Simulation summary

HCO on Ru(0001) / RPBE//rev-vdW-DF2 (remark: the same calculation in rev-vdW-DF2 missed its lab check; some starts fell apart, so it may be short-lived) / formation energy (gas-phase references: CH4, H2O, H2) 1.88 eV